Computed values

Within rev-vdW-DF2, the Nb-Pt-Ag-Pd compound Nb<sub>2</sub>Pt<sub>2</sub>Ag<sub>5</sub>Pd<sub>3</sub> (Cm, monoclinic) (remark: doubtful: it includes the strain energy of another functional's geometry) is found to have a ΔE<sub>mix</sub> vs. Cmmm NbPtPd<sub>4</sub> and Cmmm NbPtAg<sub>4</sub> of -23.25 meV/atom.